PBEsol ΔSCF on r²SCAN+rVV10 geometries predicts that an O atom (bonded to O, and to Rh of the surface; one of 2 alike) of intact adsorbed O3 on clean Rh(111) surface (coverage 1.01 × 10¹⁴ cm⁻²) (remark: at best metastable, as a reacted form is lower) has an EB(O 1s) (EF = 0, calibrated to one experimental line) of 530.63 eV.
r²SCAN ΔSCF on r²SCAN+rVV10 geometries gives an O atom (in CH4AlO; bonded to H and Al; accepting an H bond from O) of the adsorbed product of the step O-AlMe2* + H2O → O-AlMe(OH)* + CH4 (earlier: AlMe3 monomer binds at O-H and loses Me as CH4) on am-InGaZnO4 with a surface OH concentration of 6.9 per nm² (coverage 0.86 × 10¹⁴ cm⁻²) (remark: its lab check passed, but had no case like this; one small patch, and a learned potential made the glass; the surface is metastable, as it has a lower form; the product may have lower forms) an O 1s core-level binding energy (CLBE, from the surface's pre-adsorption vacuum level, aligned to one measured peak) of 535.64 eV, an EB(O 1s) − EB(substrate O 1s) of 1.10 eV, an initial-state contribution to the substrate-referenced oxygen 1s binding-energy shift of -0.74 eV and a final-state contribution to the O 1s core-level shift relative to the substrate peak of 1.84 eV.
PBEsol ΔSCF on r²SCAN+rVV10 geometries predicts that an O atom (in ClH3MoO3; bonded to H and Mo; donating an H bond to O) of the adsorbed product of the step O-MoCl2(OH)2* + H2O → O-MoCl(OH)3* + HCl (earlier: MoCl5 binds at O-H and loses Cl as HCl, then H2O replaces the grafted group's Cl with OH, releasing HCl (twice)) on (101)-oriented α-cristobalite SiO2 with a single-silanol surface concentration of 4.9 × 10¹⁴ cm⁻² (coverage 0.61 × 10¹⁴ cm⁻²) (remark: its lab check passed, but had no case like this; the product may have lower forms) has an O 1s core-level binding energy (CLBE, from the surface's pre-adsorption vacuum level, aligned to one measured peak) of 537.34 eV and an EB(O 1s) − EB(substrate O 1s) of -0.60 eV.
HSE06 ΔSCF on r²SCAN+rVV10 geometries predicts that a surface O atom (bonded to 3 Zr; 2.8 Å below the surface's top heavy atom; one of 3 alike) of hydroxylated m-ZrO2(-111) slab with 4.5 bridge-bonded OH per nm² of surface (remark: its lab check passed, but had no case like this) has an O 1s ionization potential (IP, relative to vacuum, aligned to one experimental line) of 534.15 eV and an EB(O 1s) − EB(substrate O 1s) of -0.49 eV.